Calculated properties

compound & symmetry & case & method & remark & result \\
\hline
(101) tetragonal Sc3Pt2In surface & P4/mmm & film 6.3 angstroms in thickness & HISS & - & calculated energy band gap 0.00 eV \\
monoclinic Au3InSbBi & P21/m & - & LDA & doubtful: it includes the strain energy of another functional's geometry & formation energy -0.07 eV atom⁻¹ \\
trigonal U2PN2 & P-3m1 & - & HSE06 & - & net spin moment 0.60 μB per atom \\
(110) tetragonal CrIr surface & P4/mmm & film 13.1 angstroms in thickness & PBEsol & doubtful & average nearest-neighbor distance 2.577 Å; slab thickness d between the centres of the outermost atoms 11.25 Å; shortest interatomic distance 2.537 Å \\